formula & symmetry & theory & result \\
\hline
TlHgIF$_{2}$ & P2$_{1}$/m & r²SCAN+rVV10 & volume 24.4 Å³/atom \\
Hg3SeS2 & Cmc21 & r²SCAN+rVV10 & mean Bader charge (Hg) 0.54 e; mean Bader charge (Se) -0.45 e; mean Bader charge (S) -0.59 e \\